{"compound": "Be18Co2Cr2Mo", "space_group": "Fd-3m", "method": "r2SCAN meta-GGA", "calculated density [g/cm3]": 3.78, "formation energy with respect to competing phases [meV atom⁻¹]": 111, "cohesive energy [eV per atom]": 4.03, "N(EF) [per eV per atom]": 0.24}
{"compound": "SiAs", "space_group": "P-3m1", "method": "r2SCAN meta-GGA", "atomic volume [Å^3/atom]": 24.1}
{"compound": "Fe3Cl8", "space_group": "P1", "method": "r2SCAN meta-GGA", "E_form [eV per atom]": -1.08}
{"compound": "TlPt2Y", "space_group": "P6_3/mmc", "method": "r2SCAN meta-GGA", "theoretical energy gap [eV]": 0.00}
{"compound": "Fe2MgAg2S5", "space_group": "Cm", "method": "r2SCAN meta-GGA", "E_form [eV per atom]": -0.64}
{"compound": "USr2BaO6", "space_group": "Pc", "method": "r2SCAN meta-GGA", "E_form [eV per atom]": -3.34}
{"compound": "AlCuTi", "space_group": "Amm2", "system": "spin-unpolarized", "method": "r2SCAN meta-GGA", "shear elastic modulus [GPa]": 84, "tensile modulus [GPa]": 209}
{"compound": "In2CuCa", "space_group": "Cmcm", "method": "DFT (PBE)", "E_form [eV per atom]": -0.33}